r²SCAN+U run on thallium chromium molybdenum oxide TlCrMo2O8 (space group Pnma, orthorhombic) finished: electron mass (along b) = 3.3 m_e
r²SCAN+rVV10 run on C9H13N3O4 (space group P-1, triclinic) finished: electron mass (along a) = 3.0 m_e
r²SCAN run on BaLaZnNbO6 (space group P1) finished: electron mass (at 3° from [101]) = 1.3 m_e, electron mass (at 8° from [10−1]) = 5.1 m_e, electron mass (at 7° from the normal to the ac plane) = 9.2 m_e
r²SCAN run on BKLi2N2 (space group I4/mmm, tetragonal) finished: electron mass (in the ab plane) = 0.41 m_e, electron mass (along c) = 1.0 m_e
r²SCAN run on AcPO4 (space group P21/c) finished: electron mass (at 15° from a) = 0.39 m_e, electron mass (along b) = 0.43 m_e, electron mass (at 15° from the normal to the ab plane) = 0.44 m_e
r²SCAN run on KAgSO4 (space group P31c) finished: electron mass (in the ab plane) = 0.56 m_e, electron mass (along c) = 0.75 m_e
r²SCAN+U run on potassium strontium manganese oxide KSrMnO4 (space group P212121, orthorhombic) finished: electron mass (along a) = 1.8 m_e, electron mass (along c) = 7.4 m_e, electron mass (along b) = 15 m_e
r²SCAN+rVV10 run on BrI6IrPt (space group P312, trigonal) finished: electron mass (in the ab plane) = 2.1 m_e, electron mass (along c) = 1.2 m_e